Calculated properties

crystal  space group  system  method  typical distance from Sc to the nearest Sc [Å]  typical distance from Sc to the nearest Al [Å]  typical distance from Al to the nearest Al [Å]
Al3Sc  Pm-3m  antisite disorder, long-range order parameter 0.49, where 1 is ordered and 0 random  PBEsol  2.99  2.85  2.83